crystal  space group  theory  result
Co<sub>4</sub>B<sub>3</sub>  Pnma  r²SCAN  nearest neighbours (B–B) 1.85 Å; nearest neighbours (Co–B) 1.98 Å
Ca<sub>2</sub>Ni<sub>3</sub>AgAs<sub>4</sub>  P-4m2  r²SCAN  nearest neighbours (Ni–As) 2.32 Å; nearest neighbours (Ag–As) 2.56 Å; nearest neighbours (Ca–As) 3.15 Å
SrPtSb  I4<sub>1</sub>md  r2SCAN+rVV10  nearest neighbours (Pt–Sb) 2.61 Å; nearest neighbours (Sr–Pt) 3.42 Å
Co<sub>2</sub>AuSn<sub>4</sub>  R-3m  r²SCAN  nearest neighbours (Co–Sn) 2.59 Å; nearest neighbours (Co–Au) 2.67 Å
AgScTe3  P21/m  r2SCAN+rVV10  nearest neighbours (Te–Te) 2.78 Å; nearest neighbours (Ag–Te) 2.79 Å; nearest neighbours (Sc–Te) 2.94 Å
Al<sub>2</sub>CrS<sub>4</sub>  Imma  r²SCAN  nearest neighbours (Al–S) 2.28 Å; nearest neighbours (Cr–S) 2.42 Å
Pd<sub>7</sub>BiSb<sub>2</sub>  I4/mmm  r²SCAN  nearest neighbours (Pd–Sb) 2.64 Å; nearest neighbours (Pd–Bi) 2.91 Å
Cs<sub>2</sub>CrSe<sub>3</sub>  Cmcm  r2SCAN+rVV10  nearest neighbours (Cr–Se) 2.33 Å; nearest neighbours (Cs–Se) 3.57 Å